When one Ar atom in amorphous SiO$_{2}$ with one OH group per six Si atoms (Si$_{36}$O$_{75}$H$_{6}$ model) (at the bottleneck of one simulation cell, within a ring of 7 Si and 7 O, centered 2.17 Å from the nearest atom of the unperturbed glass, shortest contact Ar···O 2.69 Å) is calculated with PBE0-D3(BJ) on r2SCAN+rVV10 geometries (remark: not checked against measurements; the glass is a bond-switching model), the activation energy for permeation, from the gas phase to the top of the easiest path through the glass is 1.01 eV and the energy barrier for diffusion along the easiest path through the glass (highest point minus lowest-energy site) is 1.27 eV. When one Ar atom in amorphous Al2O3 (at one cell's bottleneck, in a ring of 5 Al and 5 O atoms, centred 1.87 Å from the nearest atom of the undisturbed glass, closest contact Ar to O 2.41 Å) is calculated with r2SCAN+rVV10 (remark: not checked against measurements; a learned potential made the glass; bonds of the glass change), the activation energy for permeation, from the gas phase to the top of the easiest path through the glass is 5.11 eV, the energy barrier for diffusion along the easiest path through the glass (highest point minus lowest-energy site) is 4.35 eV and the zero-point energy correction to the permeation barrier is 0.04 eV.